Relaxed structures from a DFT study of interstitial H near the interface of pseudomorphic Ge on Si(001)

They can include metastable forms and reference structures, such as a clean host or a free molecule. Learned potentials proposed many of the starting structures, and made any amorphous part.

A periodic cell (Ge240HSi240, net moment 1 μB), relaxed in HSE06:
481
Lattice="12.174 12.174 0 -12.174 12.174 0 0 0 33.8162" pbc="T T T"
Ge -0.611 1.832 0.705
Ge 3.042 3.05 0.704
Ge -1.83 5.485 0.707
Ge 1.825 6.703 0.706
Ge -6.699 7.918 0.703
Ge 5.48 7.923 0.71
Ge -3.047 9.135 0.703
Ge 9.129 9.136 0.704
Ge 0.606 10.353 0.704
Ge -7.915 11.57 0.703
Ge 4.259 11.571 0.706
Ge -4.263 12.787 0.703
Ge 7.91 12.788 0.705
Ge -0.612 14.005 0.703
Ge 3.035 15.225 0.71
Ge -5.479 16.44 0.704
Ge 6.691 16.441 0.706
Ge -1.828 17.657 0.703
Ge 1.823 18.875 0.704
Ge 0.606 22.527 0.704
Ge -0.002 0.005 2.168
Ge -1.22 3.657 2.169
Ge 2.433 4.875 2.169
Ge -6.091 6.093 2.17
Ge 6.086 6.092 2.169
Ge -2.438 7.311 2.17
Ge 1.215 8.528 2.17
Ge -7.307 9.744 2.168
Ge 4.869 9.747 2.173
Ge -3.654 10.961 2.168
Ge 8.52 10.961 2.169
Ge -0.002 12.179 2.168
Ge -8.523 13.396 2.168
Ge 3.649 13.397 2.17
Ge -4.871 14.613 2.168
Ge 7.301 14.614 2.169
Ge -1.22 15.831 2.168
Ge 2.429 17.051 2.172
Ge -2.437 19.483 2.168
Ge 1.215 20.701 2.168
Ge -3.045 3.047 3.629
Ge 0.607 4.264 3.628
Ge 4.26 5.481 3.629
Ge -4.263 6.699 3.63
Ge -0.61 7.917 3.629
Ge -9.132 9.133 3.628
Ge 3.042 9.134 3.63
Ge -5.48 10.351 3.628
Ge 6.696 10.353 3.631
Ge -1.828 11.568 3.628
Ge 10.347 11.569 3.628
Ge -10.349 12.786 3.628
Ge 1.824 12.786 3.629
Ge -6.697 14.003 3.628
Ge 5.476 14.004 3.63
Ge -3.045 15.22 3.629
Ge 0.604 16.439 3.631
Ge 4.258 17.656 3.63
Ge -4.262 18.873 3.629
Ge -0.611 20.09 3.629
Ge 1.216 2.437 5.089
Ge -3.654 4.872 5.09
Ge -0.001 6.09 5.09
Ge 3.651 7.307 5.09
Ge -4.872 8.525 5.09
Ge 7.303 8.524 5.09
Ge -1.219 9.742 5.09
Ge -9.741 10.959 5.089
Ge 2.433 10.96 5.091
Ge -6.088 12.176 5.089
Ge 6.086 12.178 5.091
Ge -2.436 13.394 5.09
Ge 9.738 13.394 5.09
Ge 1.216 14.612 5.09
Ge -7.305 15.828 5.089
Ge 4.868 15.829 5.09
Ge -3.653 17.046 5.09
Ge -0.003 18.264 5.091
Ge 3.65 19.481 5.09
Ge -1.219 21.916 5.09
Ge -0.609 1.827 6.551
Ge 3.043 3.044 6.55
Ge -1.827 5.479 6.551
Ge 1.825 6.697 6.551
Ge -6.697 7.914 6.551
Ge 5.478 7.914 6.552
Ge -3.045 9.131 6.551
Ge 9.13 9.132 6.552
Ge 0.608 10.349 6.552
Ge -7.914 11.566 6.551
Ge 4.26 11.566 6.552
Ge -4.262 12.783 6.551
Ge 7.913 12.784 6.552
Ge -0.61 14.001 6.552
Ge 3.042 15.218 6.552
Ge -5.479 16.436 6.551
Ge 6.695 16.436 6.552
Ge -1.828 17.654 6.553
Ge 1.825 18.871 6.552
Ge 0.608 22.523 6.551
Ge -0.001 0.001 8.013
Ge -1.218 3.652 8.012
Ge 2.435 4.87 8.011
Ge -6.088 6.087 8.013
Ge 6.086 6.088 8.013
Ge -2.435 7.305 8.012
Ge 1.217 8.522 8.013
Ge -7.306 9.739 8.012
Ge 4.869 9.74 8.013
Ge -3.653 10.957 8.012
Ge 8.521 10.957 8.013
Ge -0.001 12.174 8.013
Ge -8.523 13.392 8.012
Ge 3.652 13.392 8.013
Ge -4.871 14.609 8.013
Ge 7.304 14.61 8.013
Ge -1.218 15.827 8.013
Ge 2.434 17.044 8.013
Ge -2.436 19.479 8.014
Ge 1.216 20.696 8.013
Ge -3.043 3.042 9.474
Ge 0.61 4.259 9.473
Ge 4.26 5.477 9.474
Ge -4.261 6.694 9.474
Ge -0.609 7.912 9.474
Ge -9.131 9.129 9.475
Ge 3.043 9.129 9.475
Ge -5.479 10.345 9.473
Ge 6.696 10.347 9.475
Ge -1.826 11.564 9.474
Ge 10.348 11.564 9.475
Ge -10.348 12.781 9.475
Ge 1.826 12.781 9.474
Ge -6.696 13.999 9.474
Ge 5.479 13.998 9.474
Ge -3.044 15.216 9.474
Ge 0.608 16.433 9.475
Ge 4.261 17.651 9.475
Ge -4.262 18.869 9.475
Ge -0.609 20.086 9.475
Ge 1.218 2.433 10.936
Ge -3.651 4.867 10.935
Ge 0.003 6.084 10.934
Ge 3.652 7.303 10.936
Ge -4.869 8.52 10.935
Ge 7.304 8.52 10.937
Ge -1.217 9.738 10.936
Ge -9.74 10.955 10.936
Ge 2.435 10.955 10.936
Ge -6.089 12.17 10.933
Ge 6.087 12.172 10.937
Ge -2.435 13.389 10.935
Ge 9.739 13.39 10.936
Ge 1.218 14.606 10.935
Ge -7.305 15.825 10.936
Ge 4.87 15.824 10.935
Ge -3.653 17.042 10.936
Ge 0 18.259 10.936
Ge 3.653 19.477 10.936
Ge -1.218 21.911 10.937
Ge -0.608 1.822 12.398
Ge -1.822 5.472 12.394
Ge 1.827 6.693 12.398
Ge -6.694 7.909 12.397
Ge 5.478 7.91 12.398
Ge -3.042 9.127 12.397
Ge 0.609 10.344 12.398
Ge -7.913 11.562 12.398
Ge 4.261 11.562 12.398
Ge -4.262 12.776 12.393
Ge 7.914 12.78 12.398
Ge -0.608 13.995 12.396
Ge -9.13 15.215 12.398
Ge 3.045 15.213 12.396
Ge -5.479 16.432 12.397
Ge 6.698 16.43 12.396
Ge -1.826 17.648 12.397
Ge 1.827 18.866 12.397
Ge -3.043 21.301 12.398
Ge 0.609 22.518 12.398
Ge -1.216 3.648 13.859
Ge 2.435 4.866 13.86
Ge -6.084 6.082 13.857
Ge -2.428 7.298 13.853
Ge 1.219 8.518 13.86
Ge -7.303 9.735 13.858
Ge 4.87 9.736 13.859
Ge -3.652 10.952 13.857
Ge 8.522 10.953 13.86
Ge 0.001 12.17 13.86
Ge -8.522 13.388 13.859
Ge 3.654 13.388 13.86
Ge -4.873 14.6 13.852
Ge 7.306 14.605 13.86
Ge -1.218 15.82 13.857
Ge 2.437 17.038 13.856
Ge -6.088 18.257 13.859
Ge -2.435 19.474 13.859
Ge 1.218 20.691 13.858
Ge 0.001 24.344 13.859
Ge 0.609 4.257 15.32
Ge 4.261 5.474 15.321
Ge -4.251 6.685 15.31
Ge -0.607 7.908 15.32
Ge 3.045 9.126 15.32
Ge -5.477 10.343 15.318
Ge 6.696 10.343 15.319
Ge -1.826 11.559 15.319
Ge 10.349 11.56 15.319
Ge -10.348 12.778 15.32
Ge 1.828 12.778 15.319
Ge -6.696 13.996 15.319
Ge 5.481 13.995 15.32
Ge -3.047 15.203 15.31
Ge 9.133 15.212 15.319
Ge 0.611 16.426 15.315
Ge 4.264 17.644 15.315
Ge -4.261 18.864 15.319
Ge -0.608 20.08 15.318
Ge 3.045 21.298 15.317
Ge 1.217 2.43 16.785
Ge -3.648 4.864 16.784
Ge 0.001 6.082 16.786
Ge 3.653 7.3 16.787
Ge -4.855 8.511 16.77
Ge 7.304 8.517 16.784
Ge -1.215 9.734 16.784
Ge -9.737 10.951 16.782
Ge 2.437 10.952 16.785
Ge -6.086 12.17 16.783
Ge 6.09 12.169 16.786
Ge -2.435 13.384 16.783
Ge 9.741 13.385 16.785
Ge 1.219 14.603 16.784
Ge -7.306 15.821 16.786
Ge 4.872 15.821 16.785
Ge -3.66 17.025 16.771
Ge 0 18.25 16.778
Ge 3.657 19.47 16.778
Ge -1.217 21.906 16.782
Si -0.608 1.822 18.191
Si -1.824 5.474 18.192
Si 1.826 6.691 18.191
Si -6.677 7.896 18.167
Si 5.479 7.909 18.191
Si -3.041 9.126 18.189
Si 0.611 10.342 18.189
Si -7.911 11.558 18.187
Si 4.263 11.56 18.191
Si -4.261 12.778 18.189
Si 7.917 12.775 18.191
Si -0.608 13.991 18.186
Si -9.132 15.212 18.192
Si 3.046 15.211 18.189
Si -5.48 16.429 18.189
Si 6.701 16.426 18.188
Si -1.832 17.625 18.167
Si 1.829 18.858 18.18
Si -3.042 21.295 18.187
Si 0.611 22.512 18.184
Si -1.216 3.647 19.546
Si 2.433 4.865 19.545
Si -6.081 6.079 19.537
Si -2.433 7.301 19.543
Si 1.219 8.518 19.543
Si -7.278 9.72 19.511
Si 4.872 9.735 19.544
Si 8.526 10.949 19.543
Si -3.651 10.953 19.542
Si 0.002 12.167 19.541
Si -8.523 13.385 19.543
Si 3.655 13.386 19.543
Si -4.872 14.603 19.542
Si 7.309 14.602 19.543
Si -1.219 15.815 19.537
Si 2.437 17.037 19.54
Si -6.088 18.256 19.543
Si -2.446 19.444 19.511
Si 1.221 20.683 19.53
Si 0.002 24.34 19.537
Si -3.042 3.041 20.905
Si 0.607 4.26 20.906
Si 4.259 5.476 20.902
Si -4.26 6.693 20.899
Si -0.608 7.913 20.901
Si -9.097 9.099 20.858
Si 3.045 9.127 20.901
Si -5.478 10.344 20.897
Si 6.7 10.343 20.903
Si -1.825 11.563 20.9
Si 10.354 11.564 20.9
Si -10.354 12.779 20.9
Si 1.828 12.775 20.899
Si -6.699 13.997 20.902
Si 5.482 13.993 20.9
Si -3.045 15.213 20.899
Si 0.609 16.421 20.895
Si 4.267 17.641 20.896
Si -4.26 18.863 20.898
Si -0.618 20.04 20.858
Si -9.677 10.93 22.191
Si -1.252 21.852 22.191
Si 1.221 2.434 22.264
Si -3.652 4.872 22.261
Si -0.002 6.091 22.262
Si 3.653 7.303 22.26
Si -4.869 8.521 22.257
Si 7.308 8.517 22.258
Si -1.218 9.74 22.259
Si 2.436 10.952 22.259
Si -6.09 12.171 22.258
Si 6.089 12.169 22.26
Si -2.436 13.389 22.258
Si 9.736 13.386 22.264
Si 1.219 14.598 22.256
Si -7.306 15.825 22.259
Si 4.874 15.817 22.257
Si -3.653 17.039 22.257
Si 0.001 18.245 22.252
Si 3.659 19.466 22.252
Si 0.723 22.176 23.359
Si -0.64 1.919 23.612
Si 3.042 3.051 23.62
Si -1.84 5.521 23.62
Si 1.825 6.7 23.618
Si -6.694 7.909 23.612
Si 5.481 7.91 23.617
Si -3.05 9.148 23.616
Si 0.608 10.348 23.617
Si -7.915 11.562 23.62
Si 4.265 11.554 23.617
Si -4.266 12.789 23.615
Si 7.91 12.787 23.62
Si -0.609 13.997 23.615
Si 3.053 15.188 23.611
Si -5.48 16.436 23.616
Si 6.695 16.435 23.617
Si -1.825 17.645 23.612
Si 1.845 18.812 23.605
Si -3.04 21.299 23.62
H 0.304 23.435 24.295
Si -1.237 3.711 24.986
Si 2.433 4.878 24.979
Si -6.088 6.087 24.974
Si 6.087 6.087 24.975
Si -2.445 7.335 24.98
Si 1.217 8.525 24.976
Si -7.302 9.736 24.971
Si 4.873 9.734 24.976
Si -3.657 10.969 24.974
Si 8.522 10.96 24.97
Si -0.001 12.174 24.974
Si -8.526 13.397 24.97
Si 3.658 13.375 24.975
Si -4.874 14.613 24.974
Si 7.302 14.614 24.979
Si -1.218 15.823 24.973
Si 2.448 17.002 24.971
Si -2.435 19.471 24.971
Si 1.247 20.604 24.98
Si -0.117 0.351 25.235
Si -3.052 3.057 26.339
Si 0.606 4.278 26.339
Si 4.26 5.484 26.334
Si -4.266 6.705 26.334
Si -0.612 7.924 26.335
Si -9.129 9.136 26.327
Si 3.043 9.133 26.333
Si -5.482 10.354 26.332
Si 6.697 10.352 26.333
Si -1.829 11.571 26.332
Si 1.825 12.783 26.332
Si -6.701 14.006 26.333
Si 5.477 14.002 26.334
Si -3.046 15.22 26.331
Si 0.609 16.432 26.329
Si 4.26 17.651 26.33
Si -4.261 18.872 26.332
Si -0.614 20.089 26.327
Si 10.283 11.592 26.4
Si -10.314 12.844 26.4
Si 1.225 2.482 27.732
Si -3.66 4.881 27.695
Si -0.002 6.102 27.695
Si 3.652 7.31 27.692
Si -4.875 8.529 27.691
Si 7.306 8.526 27.689
Si -1.221 9.748 27.692
Si -9.747 10.958 27.691
Si 2.432 10.959 27.691
Si -6.093 12.179 27.688
Si 6.085 12.179 27.694
Si -2.438 13.396 27.69
Si 9.705 13.423 27.732
Si 1.215 14.61 27.69
Si -7.307 15.834 27.693
Si 4.868 15.829 27.691
Si -3.652 17.047 27.689
Si 0 18.263 27.685
Si 3.649 19.481 27.686
Si -1.213 21.917 27.691
Si -1.829 5.486 29.05
Si -6.702 7.92 29.047
Si 5.479 7.92 29.047
Si -3.047 9.136 29.047
Si 9.13 9.138 29.047
Si 0.606 10.355 29.049
Si -7.919 11.573 29.047
Si 4.258 11.57 29.048
Si -4.265 12.788 29.046
Si -0.612 14.004 29.047
Si 3.04 15.222 29.047
Si -5.479 16.441 29.047
Si -1.826 17.657 29.045
Si 1.823 18.875 29.044
Si -0.614 1.84 29.059
Si 3.053 3.078 29.078
Si 1.826 6.708 29.053
Si 7.885 12.803 29.078
Si 6.689 16.444 29.052
Si 0.605 22.531 29.052
Si -0.004 0.011 30.409
Si -1.222 3.664 30.414
Si 2.438 4.897 30.427
Si -6.093 6.096 30.406
Si 6.087 6.094 30.405
Si -2.438 7.312 30.406
Si 1.215 8.532 30.408
Si -7.31 9.747 30.404
Si 4.868 9.745 30.405
Si -3.656 10.962 30.404
Si 8.518 10.964 30.407
Si -0.003 12.18 30.406
Si -8.525 13.402 30.407
Si 3.649 13.397 30.406
Si -4.872 14.614 30.404
Si 7.285 14.627 30.427
Si -1.219 15.832 30.403
Si 2.431 17.049 30.403
Si -2.435 19.485 30.403
Si 1.215 20.701 30.403
Si -3.049 3.053 31.77
Si 0.607 4.272 31.77
Si 4.266 5.496 31.776
Si -4.265 6.702 31.763
Si -0.612 7.92 31.764
Si -9.134 9.137 31.763
Si 3.043 9.139 31.765
Si -5.482 10.354 31.762
Si 6.694 10.353 31.765
Si -1.83 11.571 31.762
Si 10.345 11.572 31.765
Si -10.35 12.791 31.765
Si 1.823 12.789 31.763
Si -6.697 14.006 31.763
Si 5.464 14.011 31.776
Si -3.046 15.223 31.761
Si 0.606 16.441 31.762
Si 4.255 17.659 31.764
Si -4.261 18.876 31.762
Si -0.611 20.093 31.762
Si 1.215 2.443 33.117
Si -3.657 4.878 33.119
Si -0.003 6.096 33.12
Si 3.654 7.319 33.124
Si -4.873 8.528 33.115
Si 7.303 8.527 33.116
Si -1.221 9.745 33.115
Si -9.742 10.963 33.115
Si 2.433 10.964 33.116
Si -6.089 12.18 33.115
Si 6.084 12.18 33.117
Si -2.438 13.397 33.114
Si 9.736 13.398 33.117
Si 1.214 14.615 33.115
Si -7.305 15.833 33.116
Si 4.859 15.836 33.123
Si -3.654 17.049 33.114
Si -0.002 18.266 33.114
Si 3.648 19.485 33.115
Si -1.219 21.919 33.115
